Sc₃Fe₇Cu₂ intermetallic (space group R-3m) | r²SCAN | formation energy from the elements: -0.07 eV/atom
Zr10CuSn7 (space group P-31m) | r²SCAN | formation energy from the elements: -0.64 eV/atom
chalcopyrite ZnGeSb₂ (space group I-42d) | r²SCAN+rVV10 | formation energy from the elements: -0.03 eV/atom
AgZnGa₄ intermetallic (space group P2/c) | r²SCAN | formation energy from the elements: 0.10 eV/atom
Rb₂LiTiF₆ (rubidium lithium titanium fluoride) (space group Immm) | r²SCAN+U | formation energy from the elements: -3.38 eV/atom
CsHg₂Cl₅ (cesium mercury chloride) (space group P2₁/m) | r²SCAN+rVV10 | formation energy from the elements: -1.26 eV/atom
Ca2ZnAl6 (space group C2/m) | r²SCAN | formation energy from the elements: -0.21 eV/atom
Y₅Ir₄Ge₁₀ (yttrium iridium germanide) (space group P4/mbm) | r²SCAN | formation energy from the elements: -0.84 eV/atom
CsRbBeCl₄ (cesium rubidium beryllium chloride) (space group P2₁/m) | r²SCAN+rVV10 | formation energy from the elements: -2.16 eV/atom
La₆Co₃Ga intermetallic (space group P2₁/m) | r²SCAN | formation energy from the elements: -0.05 eV/atom
Nb2Mn3Pt4 (space group C2/m) | r²SCAN | formation energy from the elements: -0.59 eV/atom
Au3Sn2Te2 (space group C2/m) | r²SCAN+rVV10 | formation energy from the elements: -0.03 eV/atom
Rb₂SnH₄ (rubidium tin hydride) (space group P2₁/m) | r²SCAN | formation energy from the elements: -0.16 eV/atom
CsAgPb₂F₈ (cesium silver lead fluoride) (space group P2/m) | r²SCAN | formation energy from the elements: -2.20 eV/atom
half-Heusler LiMgP | r²SCAN | formation energy from the elements: -0.90 eV/atom
La₂MnRh₃As₄ (lanthanum manganese rhodium arsenide) (space group P-4m2) | r²SCAN | formation energy from the elements: -1.03 eV/atom